r2SCAN with HSE06 band edges run on Dy2O3 (Ia-3), interstitial Cr, in the growth that favours it most (remark: further charges may be stable) finished: ΔEf(q = +6) with the Fermi energy at the VBM = -6.61 eV, ΔEf(q = +5) with the Fermi energy at the VBM = -7.43 eV, ΔEf(q = +4) with the Fermi energy at the VBM = -7.44 eV, ΔEf(q = +3) with the Fermi energy at the VBM = -6.72 eV, ΔEf(q = +2) with the Fermi energy at the VBM = -3.57 eV, ΔEf(q = +1) with the Fermi energy at the VBM = 0.38 eV